Calculated properties

Compound; Space group; Functional; Near-Fermi-level density of states (DOS, window half-width ≈ 0.2 eV) [states/eV per atom]
tetragonal GeTiW; No. 129; r²SCAN; 0.705